[DFT-r2SCAN] Ga2 Ru1 Sr1 in No. 166: Im ε_inter at ħω = 3 eV = 4.5, Im ε_inter at ħω = 5 eV = 4.5
[DFT-r2SCAN] Al2 Pt9 Y1 in No. 123: Im ε_inter at ħω = 3 eV = 16, Im ε_inter at ħω = 5 eV = 8.4
[DFT-r2SCAN] SrCaGa4 in Imm2: Im ε_inter at ħω = 0.5 eV = 23, Im ε_inter at ħω = 0.75 eV = 25, Im ε_inter at ħω = 1 eV = 25, Im ε_inter at ħω = 1.25 eV = 28, Im ε_inter at ħω = 1.5 eV = 28, Im ε_inter at ħω = 2 eV = 26
[DFT-r2SCAN] Nb3 Ru5 in No. 65: Im ε_inter at ħω = 0.5 eV = 57, Im ε_inter at ħω = 0.75 eV = 48, Im ε_inter at ħω = 1 eV = 49, Im ε_inter at ħω = 1.25 eV = 39, Im ε_inter at ħω = 1.5 eV = 36, Im ε_inter at ħω = 2 eV = 36
[r²SCAN+rVV10] Se5 Sn5 Te1 in No. 12: Im ε_inter at ħω = 3 eV = 19, Im ε_inter at ħω = 5 eV = 5.3
[DFT-r2SCAN] LaAg5Ga2 in Immm: Im ε_inter at ħω = 0.5 eV = 84, Im ε_inter at ħω = 0.75 eV = 53, Im ε_inter at ħω = 1 eV = 38, Im ε_inter at ħω = 1.25 eV = 29, Im ε_inter at ħω = 1.5 eV = 23, Im ε_inter at ħω = 2 eV = 12
[r²SCAN+rVV10] antiperovskite Pr3InN in No. 221: Im ε_inter at ħω = 3 eV = 11, Im ε_inter at ħω = 5 eV = 7.5
[DFT-r2SCAN] LaIrCuAl5 in Imm2: Im ε_inter at ħω = 0.5 eV = 53, Im ε_inter at ħω = 0.75 eV = 42, Im ε_inter at ħω = 1 eV = 38, Im ε_inter at ħω = 1.25 eV = 25, Im ε_inter at ħω = 1.5 eV = 25, Im ε_inter at ħω = 2 eV = 24
[DFT-r2SCAN] BaCu2Zn in R-3m: Im ε_inter at ħω = 3 eV = 4.6, Im ε_inter at ħω = 5 eV = 3.2
[DFT-r2SCAN] Ru2 Sc1 Ti1 in No. 123: Im ε_inter at ħω = 0.5 eV = 22, Im ε_inter at ħω = 0.75 eV = 15, Im ε_inter at ħω = 1 eV = 4.4, Im ε_inter at ħω = 1.25 eV = 4.3, Im ε_inter at ħω = 1.5 eV = 11, Im ε_inter at ħω = 2 eV = 29
[DFT-r2SCAN] Ag4 Mg1 Sc3 in No. 123: Im ε_inter at ħω = 0.5 eV = 61, Im ε_inter at ħω = 0.75 eV = 27, Im ε_inter at ħω = 1 eV = 15, Im ε_inter at ħω = 1.25 eV = 13, Im ε_inter at ħω = 1.5 eV = 12, Im ε_inter at ħω = 2 eV = 9.4
[DFT-r2SCAN] TiAs2 in I4/mcm: Im ε_inter at ħω = 3 eV = 15, Im ε_inter at ħω = 5 eV = 14
[DFT-r2SCAN] Ga1 Sc1 Y1 Zn1 in No. 216: Im ε_inter at ħω = 0.5 eV = 12, Im ε_inter at ħω = 0.75 eV = 14, Im ε_inter at ħω = 1 eV = 15, Im ε_inter at ħω = 1.25 eV = 20, Im ε_inter at ħω = 1.5 eV = 33, Im ε_inter at ħω = 2 eV = 24
[DFT-r2SCAN] Ca1 Ga1 Sn1 in No. 156: Im ε_inter at ħω = 0.5 eV = 0.14, Im ε_inter at ħω = 0.75 eV = 2.4, Im ε_inter at ħω = 1 eV = 4.2, Im ε_inter at ħω = 1.25 eV = 10, Im ε_inter at ħω = 1.5 eV = 19, Im ε_inter at ħω = 2 eV = 16
[DFT-r2SCAN] Al5 Mg2 Pt3 in No. 36: Im ε_inter at ħω = 3 eV = 9.0, Im ε_inter at ħω = 5 eV = 6.3
[DFT-r2SCAN] C2 S1 Sb1 Ti4 in No. 187: Im ε_inter at ħω = 3 eV = 11, Im ε_inter at ħω = 5 eV = 12
[DFT-r2SCAN] ordered CaIn0.8Ga0.2 in No. 123: Im ε_inter at ħω = 0.5 eV = 7.3, Im ε_inter at ħω = 0.75 eV = 10, Im ε_inter at ħω = 1 eV = 12, Im ε_inter at ħω = 1.25 eV = 17, Im ε_inter at ħω = 1.5 eV = 20, Im ε_inter at ħω = 2 eV = 10
[DFT-r2SCAN] Al6 Au1 Ni5 in No. 65: Im ε_inter at ħω = 3 eV = 9.8, Im ε_inter at ħω = 5 eV = 8.9
[DFT-r2SCAN] Ge2 Ir2 Th1 in No. 129: Im ε_inter at ħω = 0.5 eV = 34, Im ε_inter at ħω = 0.75 eV = 22, Im ε_inter at ħω = 1 eV = 22, Im ε_inter at ħω = 1.25 eV = 23, Im ε_inter at ħω = 1.5 eV = 21, Im ε_inter at ħω = 2 eV = 16
[DFT-r2SCAN] Ga6 In1 Mg6 in No. 71: Im ε_inter at ħω = 0.5 eV = 197, Im ε_inter at ħω = 0.75 eV = 101, Im ε_inter at ħω = 1 eV = 58, Im ε_inter at ħω = 1.25 eV = 41, Im ε_inter at ħω = 1.5 eV = 27, Im ε_inter at ħω = 2 eV = 14
[DFT-r2SCAN] In1 Sb1 Sc2 in No. 119: Im ε_inter at ħω = 3 eV = 18, Im ε_inter at ħω = 5 eV = 8.4
[DFT-r2SCAN] LaMgPt2Si2 in P-3m1: Im ε_inter at ħω = 0.5 eV = 34, Im ε_inter at ħω = 0.75 eV = 32, Im ε_inter at ħω = 1 eV = 20, Im ε_inter at ħω = 1.25 eV = 15, Im ε_inter at ħω = 1.5 eV = 12, Im ε_inter at ħω = 2 eV = 9.9
[DFT-r2SCAN] PuNiAs in P63/mmc: Im ε_inter at ħω = 3 eV = 11, Im ε_inter at ħω = 5 eV = 8.2
[DFT-r2SCAN] B3 Mn1 Mo1 in No. 63: Im ε_inter at ħω = 3 eV = 14, Im ε_inter at ħω = 5 eV = 10
[DFT-r2SCAN] In5Sn7 in Pmm2: Im ε_inter at ħω = 3 eV = 6.2, Im ε_inter at ħω = 5 eV = 1.2
[DFT-r2SCAN] Er1 Tl1 in No. 221: Im ε_inter at ħω = 3 eV = 9.9, Im ε_inter at ħω = 5 eV = 6.1
[DFT-r2SCAN] Hf2 Sn1 Zn2 in No. 65: Im ε_inter at ħω = 0.5 eV = 24, Im ε_inter at ħω = 0.75 eV = 37, Im ε_inter at ħω = 1 eV = 40, Im ε_inter at ħω = 1.25 eV = 33, Im ε_inter at ħω = 1.5 eV = 29, Im ε_inter at ħω = 2 eV = 23
[DFT-r2SCAN] La3Cu3Zn in Cmcm: Im ε_inter at ħω = 0.5 eV = 122, Im ε_inter at ħω = 0.75 eV = 76, Im ε_inter at ħω = 1 eV = 57, Im ε_inter at ħω = 1.25 eV = 41, Im ε_inter at ħω = 1.5 eV = 29, Im ε_inter at ħω = 2 eV = 17
[DFT-r2SCAN] ZrTiCoIr in F-43m: Im ε_inter at ħω = 0.5 eV = 53, Im ε_inter at ħω = 0.75 eV = 31, Im ε_inter at ħω = 1 eV = 32, Im ε_inter at ħω = 1.25 eV = 26, Im ε_inter at ħω = 1.5 eV = 17, Im ε_inter at ħω = 2 eV = 15
[DFT-r2SCAN] Ga1 Ni7 in No. 225: Im ε_inter at ħω = 0.5 eV = 117, Im ε_inter at ħω = 0.75 eV = 70, Im ε_inter at ħω = 1 eV = 46, Im ε_inter at ħω = 1.25 eV = 34, Im ε_inter at ħω = 1.5 eV = 24, Im ε_inter at ħω = 2 eV = 17
[DFT-r2SCAN] VCr4Al in P4/mmm: Im ε_inter at ħω = 0.5 eV = 15, Im ε_inter at ħω = 0.75 eV = 7.4, Im ε_inter at ħω = 1 eV = 12, Im ε_inter at ħω = 1.25 eV = 19, Im ε_inter at ħω = 1.5 eV = 24, Im ε_inter at ħω = 2 eV = 24
[DFT-r2SCAN] La2Pt5Zn3 in Ibam: Im ε_inter at ħω = 0.5 eV = 59, Im ε_inter at ħω = 0.75 eV = 52, Im ε_inter at ħω = 1 eV = 45, Im ε_inter at ħω = 1.25 eV = 30, Im ε_inter at ħω = 1.5 eV = 27, Im ε_inter at ħω = 2 eV = 21